{"formula": "RhTa4", "case": "(110) thin film, about 10 Å thick ({310} on the underlying cubic axes)", "xc": "HSE06", "density of states within about 0.2 eV of the Fermi level [states/eV per atom]": 0.892}